Simulation summary

[r2SCAN+rVV10] hexagonal Hf(0001) deposited on orthorhombic Te2SO7(110): smallest cross-interface atomic separation = 1.96 Å, interface dipole Δ = -0.20 eV
[r2SCAN+rVV10] tetragonal Zr3GeO8(001) deposited on cubic Cu(100) (remark: this method missed its lab check): electronic contribution to the film's out-of-plane dielectric constant = 4.55
[r2SCAN+rVV10] 1L-WSSe (S side down) supported on Ag(111): unrelaxed work of separation W_sep = 0.647 J/m^2, equilibrium interlayer distance deq = 2.754 Å, contact work function = 4.627 eV, E_vac(with sheet) − E_vac(without sheet) = -0.926 eV
[r2SCAN] SiO2/Si0.75Ge0.25(001) heterojunction with an interfacial Na interstitial, 1.66 × 10¹⁴ atoms per square centimeter (remark: a lone dopant may differ; an idealized interface; this method failed its lab check): interfacial segregation energy relative to bulk Si0.75Ge0.25 = -2.16 eV
[r2SCAN+rVV10] monoclinic Pd5B2(100) deposited on tetragonal Pt2Si(112): interfacial work of separation = 2.93 J/m^2, smallest cross-interface atomic separation = 2.28 Å, ΔΦ (Pd5B2 relative to Pt2Si) = -0.50 eV
[HSE06] substitutional Sb at the SiO2/Si(111) interface, Si site, abrupt interface model, 1.95 × 10¹⁴ atoms per square centimeter (remark: a nearly equal site gives another shift; energies inside the oxide are probably several eV too high; an idealized interface; this method failed its lab check): substitutional impurity energy in the bulk of the silicon, referenced to the principal interfacial site = 0.02 eV, E(Si site, 3rd atomic layer of Si) − E(main interface site) = 0.00 eV, relative energy (Si site in the 2nd Si atomic layer vs. main interface site) = 0.04 eV, substitutional impurity energy on the silicon site in the bulk region of SiO2, referenced to the principal interface site = 5.54 eV
[r2SCAN] film of Ti3AlC2 on diamond(100): specific interface energy γi = 0.18 J/m^2
[r2SCAN] crystalline Ti3AlN4 on a-Al2O3, interfacial oxygen 7 nm⁻² (remark: a learned potential made the glass; this method failed its lab check): effective gate work function φm,eff = 5.630 eV